crystal	symmetry	case	method	remark	result
amorphous Si$_{2}$N$_{2}$O surface terminated with 1.7 NH$_{2}$, 3.4 OH and 3.4 NH groups per nm²	-	reaction O-H* + SiCl4 → O-SiCl3* + HCl, 1.18 nm² slab cell, gas phase at 10 Pa	transition-state theory on HSE06-D3(BJ)//r²SCAN+rVV10	r2SCAN+rVV10 missed its lab check on sticking probabilities; its edge-sharing tetrahedra may be unusually reactive; one patch of a glass that a learned potential made; the slab has a lower form; with estimated vibrations	Arrhenius activation energy of the reaction from the adsorbed state at 250 °C 0.45 eV; base-10 logarithm of the unimolecular rate constant from the adsorbed state in s⁻¹ at 250 °C 6.8; log10 of the backward rate constant (s⁻¹) at 250 °C 6.0; log10 of the reactive uptake coefficient at 250 °C -4.6
Hf$_{0.5}$Zr$_{0.5}$O$_{2}$ in the tetragonal P42/nmc structure with Gd replacing 6.25% of the cations, charge-balanced by vacancies on 1.56% of the O sites	-	coherent with the (111) plane of the polar phase at -3% biaxial strain, in its own most stable orientation, one SQS supercell (Hf$_{15}$Zr$_{15}$Gd$_{2}$O$_{63}$)	r²SCAN+rVV10	not checked against measurements; the tetragonal cell is distorted, and is tetragonal only on average	average high-frequency dielectric constant ε$_{∞}$ 4.79
InGaZnO$_{4}$ (amorphous, bare surface)	-	Cl atom (bonded to In) of intact adsorbed InCl3, surface coverage 0.86 nm⁻²	PBEsol ΔSCF on r²SCAN+rVV10 geometries	its lab check passed, but had no case like this; one small patch, and a learned potential made the glass	Cl 2p3/2 BE (vs. E$_{vac}$ of the adsorbate-free surface, one-point calibration to experiment) 204.15 eV
noncentrosymmetric orthorhombic Pca2₁ polymorph of ZrO$_{2}$	-	epitaxially strained to the (111) plane of the polar phase at +2% biaxial strain, in its own lowest-energy orientation	r²SCAN+rVV10	not checked against measurements	relative energy with respect to the ferroelectric Pca2_1 film 0.0 meV per formula unit
gas-phase dissociation AlH2(iBu)⁺ → AlH2 + iBu⁺ (rearranged)	-	-	ωB97M-V//ωB97X-D3(BJ)	not checked against measurements	dissociation energy at 0 K 1.11 eV
bulk ZrF4	C2/c	etch reaction ZrF4(s) + 2 NH3(g) → ZrF4(NH3)2(g)	RPBE//r²SCAN+rVV10	only r2SCAN+rVV10 has a lab check's verdict	overall ΔE per removed atom -0.77 eV
Sn in place of one W atom in the top plane of the W(100) surface	-	-	BEEF-vdW on rescaled rev-vdW-DF2 geometries	the same calculation in rev-vdW-DF2 missed its lab check on pure metals	energy to substitute tin for tungsten, with solid α-tin and solid tungsten as reservoirs -1.86 eV; segregation energy relative to the equivalent site 4.6 Å below the surface (negative if this site is favored) -4.10 eV
InSb	F-43m, cubic	3-layer microtwin on (111), both interfaces combined	PBEsol on r²SCAN geometries	-	change in electron potential energy across the fault in the direction of the cation face -0.003 eV
surface reaction CCHCC_ads → CHC_ads + C2_ads at the Al/Ir-terminated (110) surface of IrAl	-	-	rev-vdW-DF2	not checked against measurements	ΔE$_{r}$ (each adsorbed species calculated separately) -0.16 eV
loss of one O atom from adsorbed CCO to the Ru(10-15) surface, leaving C2* and O*	-	-	harmonic transition-state theory on r²SCAN+rVV10//rev-vdW-DF2	the same calculation in rev-vdW-DF2 missed its lab check on barriers	log10(k$_{1}$/s⁻¹), forward step, T = 200 °C 0.5; log10(k$_{1}$/s⁻¹), forward step, T = 300 °C 2.7; log10(k$_{1}$/s⁻¹), forward step, T = 400 °C 4.3; log10 k$_{b}$ (s⁻¹ per site, unit coverages) at 300 °C -6.9
the reaction CH2OH* → CH2* + OH* on Ru/Si-terminated CsCl-type RuSi(110)	-	-	RPBE//rev-vdW-DF2	not checked against measurements	ΔE$_{r}$ (each adsorbed species calculated separately) -0.42 eV
gas-phase dipolar dissociation e⁻ + CoH(CO) → CoH⁻ + CO⁺ + e⁻	-	-	ωB97M-V//ωB97X-D3(BJ)	not checked against measurements; the double hybrid and the other functionals disagree; a ground state's spin is unsure	thermodynamic threshold energy at 0 K 14.94 eV
imidazole adsorbed on hydroxylated monoclinic HfO2(-111), with 2.3 terminal OH and 2.3 bridging OH per nm²	-	coverage 0.76 × 10¹⁴ cm⁻², molecular state	r²SCAN+rVV10	-	net charge of the adsorbed species by Bader partitioning 0.10 e; adsorption-induced change in vacuum level, ΔE$_{vac}$ -1.18 eV
aqueous cleavage of the Si-H bond of Si(BH3⁻)(SiH3)(OH)-H (a cluster model of silicon with boron) by HF	-	with 3 extra explicit water molecules and 1 M etchant, via an associative route	r²SCAN-D4/SMD//B3LYP-D4	this method missed its lab check; the change with temperature is unreliable	base-10 logarithm of the per-bond Eyring rate in s⁻¹ at 80 °C and an etchant concentration of 1 mol L⁻¹ -2.6
gas-phase fragmentation of the Mo(NH$_{2}$)$_{4}$⁻ anion to Mo(NH$_{2}$)$_{3}$⁻ and neutral NH$_{2}$	-	-	ωB97M-V//ωB97X-D3(BJ)	not checked against measurements; a ground state's spin is unsure	dissociation energy at 0 K 2.85 eV
zinc-blende GeSi	-	point defect Ga$_\text{Si}$, modeled as ordered, charge state q = -1	HSE06 (partly with r²SCAN force constants) + T-matrix	not checked against measurements; the real, disordered material conducts heat much less well	resonance frequency for phonon scattering 2.4 THz
aqueous cleavage of the Si-O bond of Si(OH)-O at a corner of the cage Si4O6, whose other corners bear H (a cluster model of SiO2) by F⁻	-	with 3 extra explicit water molecules and 1 M etchant, via an associative route	ωB97M-V/C-PCM//B3LYP-D4	this method missed its lab check	activation free energy at 25 °C (largest rise from the reactants or any earlier minimum) 30.0 kJ/mol; base-10 logarithm of the per-bond Eyring rate in s⁻¹ at 25 °C and an etchant concentration of 1 mol L⁻¹ 7.5
Si(100)-(2×1), with one OH and one H on each dimer, and every OH on the same side of the row	-	gain peak (mostly the Si-H stretch of SiH bonded to three Si) in the infrared difference spectrum (after less before, reacting groups only, field normal to the surface, 20 cm-1 line width) of the step O-H* + HfCl4 → O-HfCl3* + HCl, 1.2 nm² cell	r²SCAN+rVV10	the product may have lower forms	vibrational frequency in the harmonic approximation 2189 cm^-1
gas-phase dissociative ionization e⁻ + n-C4H10 → nBu⁺ (rearranged) + H + 2 e⁻	-	parent molecule: butane	CCSD(T)//ωB97X-D3(BJ)	-	thermodynamic threshold energy at 0 K 11.42 eV
an adatom of H on free-standing monolayer 1T-ZrSe2	-	-	HSE	such sites, shapes and spins missed their lab check	vertical distance of H above the outermost atomic plane, charge -1 0.59 Å; net Bader charge of H in the -1 charge state -0.33 e
surface-fluorinated monoclinic ZrO$_{2}$(-111) (F coverage: 18.0 atoms/nm²)	-	reaction Zr* + 4 F* + 4 H2(g) → Zr vacancy + ZrH4(g) + 4 HF(g) at a top Zr atom (originally bonded to already come out onto the surface, 6.4 Å from its site, and has 6 F), rebuilt surface, 1.33 nm² simulation cell	ωB97M-V//r²SCAN+rVV10	r2SCAN+rVV10 missed its lab check on which materials etch; the surface has many rebuilt forms, and lower ones may exist; the surface is metastable, as it has a lower form	overall ΔE per removed atom 11.71 eV
N-segregated Ru(0001)/α-quartz SiO$_{2}$(0001) coincidence interface, O-terminated	-	1 solute per 0.82 nm², 13:4 surface unit cell match, twist angle 13.9°, SiO$_{2}$ strain -0.9% and -0.9%	GGA-PBEsol	not checked against measurements; an idealized interface, with no sites tried inside the SiO2	segregation energy at the most stable site, relative to an interstitial site in bulk Ru (negative = favorable segregation) -1.95 eV
reaction TiBr4(g) + 10/3 SiH3CH3(g) → TiSi2(s) + 4/3 SiBr3CH3(g) + 4 H2(g) + 2 CH4(g)	-	-	ωB97M(2) with measured sublimation enthalpies and rev-vdW-DF2's formation energy of the solid	the same calculation in ωB97M-V missed its lab check	reaction enthalpy ΔH at T = 298 K -1.41 eV
interstitial H atom near the interface of a Si$_{4}$O$_{5}$N$_{2}$ layer on Si(001)	-	depth 2.5 Å in Si (interface 2), bonded to 2 Si in charge state +1 and to 1 Si in charge state -1	HISS	one site in one model; shallow levels aren't counted; its depth differs with its charge	stable charge state at the Si VBM 1 e; stable charge state with the Fermi level at the conduction band minimum of Si -1 e